When V₃S₄Se₂ (P3̄m1, no. 164) (under uniaxial strain of +1.5% in the [112̄0] direction, other dimensions fixed) is calculated with DFT-LDA, the highest spin moment of any atom is 0.046 Bohr magnetons.